r2SCANh run on SrB₂PbO₆ in R-3, -1.5% isotropic strain within the (0001) plane finished: calculated minimum direct band gap = 4.282 eV
r2SCAN0 run on GeSi₂ in P-3m1, biaxially strained by +2.4% in the (0001) plane, cell otherwise fixed finished: calculated minimum direct band gap = 1.651 eV